Computed values

Q: What does r2SCAN+rVV10 give for the (10-10) surface of CoNiGe (No. 189) (11.4 Å thick layer)?
A: The work function Φ is 4.73 eV.